| Formula | System | Functional | Remark | d(Si–Si) at the saddle point for the bond being cleaved [Å] | Absolute value of the transition-state imaginary frequency, frozen slab [1/cm] | net adsorbate charge at the transition state from Bader analysis [e] | Change in forward activation energy on including zero-point energy [eV] |
|---|---|---|---|---|---|---|---|
| reaction Si2H6* → 2 SiH3* on Si-terminated tetragonal MoSi2(112) precovered with 16.9 Si per nm² | A = 1.24 nm² | rev-vdW-DF2 | the layer has a lower arrangement that the search missed; the surface itself rearranges; counts from the reactant's rearranged layer | 2.68 | 303 | 0.06 | -0.05 |